Simulation summary

amorphous InGaZnO4 quenched at 270 K/ps, O atom (bonded to 2 In and 1 Ga; 3.86 Å from the defect) at interstitial H (charge -1; as a hydroxyl; nearest metals Zn at 2.3 Å, In at 2.5 Å, In at 2.6 Å, In at 2.7 Å and In at 2.9 Å)
functional: LAK on r2SCAN geometries
remark: such values missed their lab check; a learned potential made the glass; metals trap two of the electrons, and in HSE06 such forms are almost never as stable as charge +1
quadrupole coupling C_Q of ¹⁷O: 4.58 MHz